{"compound": "hexagonal RbAlSbH", "space_group": "P6₃mc, #186", "method": "LDA", "directionally averaged hole effective mass (harmonic mean) [m_e]": 0.271}
{"compound": "tetragonal Nb₂MoCu", "space_group": "P4/mmm, #123", "method": "GGA-PBEsol", "V/N [A^3/atom]": 15.5}
{"compound": "tetragonal Pt₉AuSn₂", "space_group": "P4/mmm, #123", "system": "biaxial ε∥ = +2%, (001) plane", "method": "HSE", "remark": "doubtful", "strain energy per atom [meV atom⁻¹]": 4.973}
{"compound": "orthorhombic InAl₃PAs₃", "space_group": "Pmm2, #25", "system": "-0.8% [001] uniaxial strain", "method": "r²SCAN", "strain energy per atom [meV atom⁻¹]": 0.348, "uniaxial stress σ (positive in tension) [GPa]": -0.581}
{"compound": "Sr2BiSbO6", "space_group": "R-3", "system": "at 8 GPa", "method": "HSE", "calculated direct band gap [eV]": 4.268, "directionally averaged hole effective mass (harmonic mean) [m_e]": 0.919}
{"compound": "tetragonal ordered Nb₃Mo₀.₂₅W₀.₇₅", "space_group": "I4/mmm, #139", "system": "biaxial ε∥ = +0.5%, (001) plane", "method": "MACE-MPA-0 (machine-learned potential)", "strain energy per atom [meV atom⁻¹]": 1.022, "average of the two in-plane principal stresses (tension taken as positive) [GPa]": 1.843}
{"compound": "PbGe8C7", "space_group": "P3m1", "method": "r²SCAN+rVV10", "remark": "doubtful: the cells may differ in a second way, such as a distortion that only some of them made, so their differences needn't come from the stated change", "V/N [A^3/atom]": 14.4}
{"compound": "tetragonal TaW₂SiMo₂", "space_group": "I4/mmm, #139", "method": "r²SCAN", "mass per unit volume [g/cm³]": 13.68, "mean nearest-neighbour distance [Å]": 2.693, "unit-cell parameter a [Å]": 4.476, "cell length c [Å]": 18.63, "average distance from the Si site to its 8 nearest neighbors [Å]": 2.705}
{"compound": "tetragonal Mg₄CuGa", "space_group": "I422, #97", "system": "at a pressure of 4 GPa", "method": "SCAN", "density of states within about 0.2 eV of the Fermi energy [states/eV per atom]": 0.338}
{"compound": "tetragonal CuBeSe₂", "space_group": "I4̄2d, #122", "system": "-0.5% [110] uniaxial strain", "method": "HSE", "density of states within about 0.2 eV of the Fermi energy [states/eV per atom]": 0.515}
{"compound": "K2PbCd2Te4", "space_group": "C2/m", "system": "+1% uniaxial strain along [100]", "method": "HSE", "calculated energy gap [eV]": 1.75}
{"compound": "monoclinic Ag₆Ge₂O₇", "space_group": "P2₁, #4", "system": "+2% [001] uniaxial strain", "method": "LDA", "calculated energy gap [eV]": 0.00}
{"compound": "monoclinic Y₅HfN₆", "space_group": "C2/m, #12", "system": "at a pressure of 15 GPa", "method": "r²SCAN", "V/N [A^3/atom]": 13.1}
{"compound": "cubic Cu₄As₆N₁₂O", "space_group": "I4̄3m, #217", "system": "in the Cu₄P₆N₁₂O lattice", "method": "r²SCAN", "density of states within about 0.4 eV of the Fermi energy [states/eV per atom]": 0.449}
{"compound": "monoclinic ZrTiVS₆", "space_group": "Cm, #8", "system": "in the ZrTiVSe₆ lattice", "method": "rVV10", "magnetic moment [μB/atom]": 0.11}
{"compound": "tetragonal MnCo₄Ni₄", "space_group": "I4/mmm, #139", "method": "MEAM (force field)", "V/N [A^3/atom]": 11.1}